DFT results

According to r²SCAN+rVV10, the band of the rock of GeH3 bonded to Ge (4 modes per cell) at the reacting site after the step Ge2H6(g) → GeH3* + GeH3* (at neighbouring atoms of two dimers in one row (bare Ge and bare Ge)) on Si (001) (2×1 phase, H-capped elsewhere) (supercell cross-section 2.4 nm²) (remark: not checked against measurements; the product may have lower forms) has a surface-normal component of the infrared intensity per cell of 1.9 km/mol.
According to HSE06-D3(BJ)//r²SCAN+rVV10, the etch step (*Ge)2(*GeH)Ge(OH) + HF(g) → (*Ge)(*GeH)GeF(OH) + *GeH (HF breaking the Ge-Ge back bond) on Ge(100)-(2×1), with one OH and one H on each dimer, and every OH on the same side of the row (at the Ge that starts bonded to O at 1.80, Ge at 2.44, Ge at 2.45 and Ge at 2.52 Å, whose 2.44 Å bond breaks, 1.28 nm² cell) (remark: its k-points omit Γ, so the gap may be too wide) has a computed Eg of the thin slab before reaction, surface states included of 1.77 eV, a highest occupied level of the slab relative to the vacuum level before reaction of -5.32 eV, an energy of the lowest unoccupied state of the initial slab, referenced to vacuum of -3.55 eV, a computed transition-state bandgap of the thin slab with surface states of 1.62 eV and a computed energy gap Eg of the thin slab with its surface states after reaction, before product desorption of 1.79 eV.
According to ωB97X-D3(BJ), the ligand redistribution SiH2I2(g) + BCl3(g) → SiHClI2(g) + BHCl2(g) has a Si-Cl bond length in the first product (bond formed by the reaction) of 2.03 angstrom, a first-product Mayer bond order for the newly created Si–Cl bond of 1.21, a partial atomic charge (Hirshfeld) on Si in product 1 of 0.25 e, a newly formed B–H bond distance in product 2 of 1.19 angstrom, a Mayer bond order between the newly bonded B and H atoms in the second product of 0.98 and a q(B) (Hirshfeld, second product) of 0.16 e.
At the HSE06 level, the (Ti(Zr)–F(O)) defect complex in m-ZrO2 (lowest-energy structure taken separately for each charge) (remark: not checked against measurements) shows a (1+/0) defect level above the top of the valence band of 3.43 eV, a ∂(ε(+1/0) − E_VBM)/∂P of 11 meV/GPa and a d[EC − ε(+1/0)]/dP of -15 meV/GPa.
According to PBEsol on HSE06 geometries, an Ir(Si) center in zinc blende SiGe (an ordered alloy, charge 0, spin 1/2, about C3v symmetry, nucleus: Si with 4 Ge at 2.39 to 2.40 Å, 4.03 Å from the atom with the most spin, mean of 3 alike) has a spin density integrated over the atom's Voronoi cell of 0.033 electrons.
According to DD-r²SCAN + one-dimensional multiphonon theory with HSE06 coupling, the (H(i)–F(i)) defect complex in c-In2O3 (overall spin moment 1 μB when the defect charge is +1, 0 μB when it is 0) (remark: the host also self-traps holes; from an extrapolated curve; such values missed their lab check badly, and real capture can be far faster) has a hole capture cross-section σp at 300 K via direct multiphonon emission, defect charge q = 0 before capture of 8.4e-15 cm².
At the r²SCAN + Kubo-Greenwood on PBEsol geometries level, non-crystalline W72N18O10 (melt-quenched, static structure) (remark: this method missed its lab check on glasses; a learned potential made the glass) shows a residual electrical resistivity ρ_res of 182 micro-ohm cm.
At the r2SCAN level, the substitutional Co-Mn pair (both on Cu sites) in Cu (Fm-3m, no. 225) (108 sites, pair separation 2.56 Å, site-to-site distance 2.53 Å, 4 host atoms adjacent to both, ferromagnetic (parallel) spins) shows a change in total relaxation volume on association of the two defects of -0.4 Å³, a greatest distance moved by a host atom of 0.04 angstrom, a q_Bader(Co) of 0.13 e, a closest Co-Cu contact of 2.52 angstrom, an off-centre shift of cobalt relative to its lattice site of 0.03 angstrom and a q_Bader(Mn) of 0.70 e.
At the PBEsol at r²SCAN's lattice level, the (H(i)–V(Ge)) defect complex in quartz-type GeO2 (charge state -1, C1 symmetry) shows a defect bond length d_H-O from a single-k-point calculation in the 72-site supercell of 1.065 angstrom, a H···O distance from the defect's H to the nearest acceptor it faces (72-site supercell, single k-point) of 1.463 angstrom and a d(O–O) at the defect (72-site cell, 1 k-point) of 1.459 angstrom.
According to HSE06 on r²SCAN geometries, an In atom (bonded to 6 O at 2.11 to 2.25 Å) in a-InGaO (In:Ga = 3:1) (no defects, quench #6) (remark: such values missed their lab check, which had only other elements; a learned potential made the glass) has a ¹¹⁵In quadrupole coupling C_Q (eQV_zz/h) of 155 MHz.
At the PBE0-D3(BJ)//ωB97X-D3(BJ) level, the gas-phase protolysis Nb((CH3)3CN)(N(CH3)2)3 + H2O2 → Nb((CH3)3CN)(N(CH3)2)2(OOH) + HN(CH3)2 (remark: the same calculation in ωB97M-V missed its lab check on activation energies; part of the path wasn't followed, so the barrier may be higher) shows a 298 K activation enthalpy for the singlet channel measured from the separated-reactant asymptote of -37.3 kJ mol⁻¹.
According to r2SCAN, an In atom (bonded to 5 O; 2.75 Å from the defect) at two interstitial H from a split H2 (charge 0; as one H on metal and a hydroxyl; the metals nearest to either H are Zn at 1.6 Å, Zn at 2.4 Å, In at 2.5 Å, Zn at 2.6 Å and In at 2.7 Å) in a-InZnO (In:Zn = 2:1) (remark: such values missed their lab check, which had only other elements; a learned potential made the glass; the sign means little, as η is near 1) has a ¹¹⁵In quadrupole coupling C_Q (eQV_zz/h) of 225 MHz and an asymmetry ηQ of the quadrupole coupling tensor of 0.90.
At the HSE06 level, the (Si(Hf)–S(O)) defect complex in monoclinic HfO2 (P21/c, no. 14) (charge +1, spin 1/2, on the O site with 4 Hf at a mean 2.20 Å, about C1 symmetry, nucleus: O with 1 Si at 1.76 Å and 2 Hf at 2.12 to 2.19 Å, 2.62 Å from the atom with the most spin) (remark: this charge is never the stable one) shows a smallest-magnitude principal value of the ¹⁷O hyperfine tensor of -1.62 MHz, an intermediate-magnitude principal value of the ¹⁷O hyperfine tensor of -1.92 MHz, a ¹⁷O principal hyperfine coupling constant (largest in magnitude) of -9.16 MHz and a core-polarization contribution to the ¹⁷O isotropic hyperfine coupling constant of 1.70 MHz.
At the r²SCAN+rVV10 on rev-vdW-DF2 geometries level, an ordered monolayer of the aminosilane C15H35NSi (O-H* + R-SiMe2(NMe2) → O-SiMe2R* + HNMe2, R = undecyl) on 4H-SiC(0001) slab whose top Si atoms each carry one OH (surface density 2.04 molecules per nm², 1 in each cell) (remark: not checked against measurements; on the hexagonally stacked one of this polytype's two terraces) shows a SAM formation energy per molecule vs the unfunctionalized surface and gas-phase precursor (negative if exothermic) of -1.05 eV.
At the rev-vdW-DF2 on r²SCAN+rVV10 geometries level, the reaction Ti-O + NH3 → Ti-NH2 + H-O of one molecule with one Ti-O bond in amorphous SrTiO3 (at one 1.92 Å bond picked as typical, with the attacked Ti bonded to 5 O, and the leaving O to 3 Ti and 2 Sr at angles of 84°, 92°, 102° and 114° to the bond) (remark: barely checked against measurements; a learned potential made the glass; other bonds change too; probably about 0.2 eV too low, to judge by coupled cluster on molecules; the search is unsure in glasses with a metal; the attacked bond doesn't fully break) shows a saddle-point energy (isolated molecule + pristine glass taken as zero) of 2.26 eV.
According to r²SCAN on r²SCAN+rVV10 geometries, one NO molecule in organosilicate glass (SiCOH) with one methyl group to each Si (modelled as Si22C22O33H66) (at one cell's bottleneck, centred 2.22 Å from the nearest atom of the undisturbed glass, closest contact O to H 2.39 Å) (remark: not checked against measurements; the glass is a bond-switching model; the search can miss sites where the gas takes an electron or reacts; the gas only turns or shifts at the saddle; the barrier is only a lower bound for its path; a lower path may be missing) has an overall permeation barrier along the optimal minimum-energy path (MEP) through the glass, referenced to the isolated gas species of 0.29 eV and a diffusion energy barrier ΔE_diff (top of the easiest pathway through the glass, with the lowest-energy site as zero) of 0.37 eV.
At the r2SCAN level, a Ga atom (neighbours O at 1.88, 1.91, 1.92 and 1.93 Å; H at 1.72 Å; nearest metal Ga at 2.83 Å; 1.72 Å from the defect) at interstitial H (charge -1; as H on metal; nearest metals Ga at 1.7 Å, In at 2.1 Å, Ga at 2.5 Å, Ga at 3.1 Å and Ga at 3.4 Å) in a-InGaO (In:Ga = 1:2) (remark: such values missed their lab check; a learned potential made the glass; usually not the lowest form at this charge) shows a ⁷¹Ga quadrupole coupling constant (C_Q) of 22.6 MHz and an asymmetry ηQ of the quadrupole coupling tensor of 0.34.
According to HSE06 on r²SCAN+rVV10 geometries, polar orthorhombic (Pca21) HfO2 with In on 6.25% of the cation sites and compensating vacancies on 1.56% of the O sites ((001) film at +2% biaxial strain, one quasi-random Hf30In2O63 cell, uniform polarization reversal with the polar and spacer layers swapping roles) has a computed E_gap (at the transition state) of 4.82 eV.
At the HSE06 level, a Ge dangling-bond site (backing atoms Ge, Ge, O) with incorporated chlorine in the vicinity of the interface of Al2O3 with (001)-oriented Ge (d = 0.2 Å into Ge, interface 2: lower Ge(001)/Al2O3) (remark: one site in one model) shows a net magnetic moment (spin only) in charge state 0 of 0.00 μB, a minimum bond length at the Cl atom (Cl–Ge bond), charge state 0 of 2.171 angstrom and a q_IAO(Cl), charge state 0 of -0.16 e.
According to LC-ωPBE-D3(BJ)/SMD//B3LYP-D4, the aqueous-phase attack of the H2PO4⁻ ion that cleaves the Si–N bond of Si(NH2)(OH)2-NHSiH3 (a cluster representing silicon nitride) (3 additional explicit water molecules, 1 M etchant, associative mechanism) (remark: this method missed its lab check; the change with temperature is unreliable; probably overstates the barrier, as another protonated group would leave first; ωB97M-V's Si-N barriers are far below those from measured etch rates) has a decadic logarithm of the Eyring–Polanyi rate per bond in s⁻¹ at 80 °C with etchant at 1 mol dm⁻³ of 6.7 and a decadic logarithm of the Eyring–Polanyi rate per bond in s⁻¹ at 160 °C with etchant at 1 mol dm⁻³ of 7.1.
At the r2SCAN level, interstitial O at the Σ11 (113)[1-10] symmetric tilt grain boundary in fluorite NiSi2 (one solute atom per 0.72 nm²) (remark: not checked against measurements; it's nearly two separate defects in one place; the fracture surfaces are metastable; the cut leaves faces that lie above the crystal's plain ones) shows a free-surface minus interface segregation energy per solute atom (Rice-Wang, negative = embrittling), with the solute at its as-cleaved surface site of 1.26 eV, a ΔW_sep (solute at its as-cleaved surface site) of 0.28 J/m² and a ΔEFS, interstitial solute from bulk NiSi2 to the cleaved surface, solute not relocated after cleavage (negative if bound) of -0.68 eV.
At the r2SCAN level, an O atom (bonded to 1 In and 2 Ga; to 3 Ga without the defect; 2.58 Å from the defect) at an O vacancy (charge +2; the missing O was bonded to 1 In and 2 Ga; nearest metals Ga at 2.1 Å, Ga at 2.4 Å, In at 2.5 Å, Ga at 3.6 Å and Ga at 3.6 Å) in a-InGaO (In:Ga = 1:5) (remark: such values missed their lab check; a learned potential made the glass; includes a lasting rearrangement of the glass) shows a NQCC C_Q for ¹⁷O of -5.86 MHz and an asymmetry ηQ of the quadrupole coupling tensor of 0.53.
According to harmonic transition-state theory on rev-vdW-DF2, the reaction Al(C2H5)3* → Al(C2H5)2* + C2H5* on Al-terminated Al3Ta(110) precovered with 5.7 Br per nm² (1.4 nm² cell) (remark: this method missed its lab check on clean surfaces' barriers; the barrier may be far too high, as the path may not begin at the reactant's lowest pose; the layer rearranges into a higher form than its reference, and a lower one may exist; any barrier to entering the layer is left out; only an estimate, as no saddle converged; may be too fast, as any rise to the separated fragments isn't counted) has a base-10 logarithm of the reaction probability per incident gas molecule at 300 °C, if not blocked by the layer of -0.1.
At the ωB97M-V/C-PCM//B3LYP-D4 level, the reaction in which H2O2 oxidizes the Si-Si bond of the silicon model cluster Si(SiH3)(OH)2-SiH3 in water (without additional explicit water molecules, one-step (concerted) oxidation, etchant at 1 M) (remark: this method missed its lab check; probably too high, as this functional overestimates saddles with a long O-O bond) shows a ΔG‡ at 25 °C (maximum rise in G from the reactants or any prior minimum) of 136.3 kJ mol⁻¹ and a decadic logarithm of the Eyring–Polanyi rate per bond in s⁻¹ at 25 °C with etchant at 1 mol dm⁻³ of -11.1.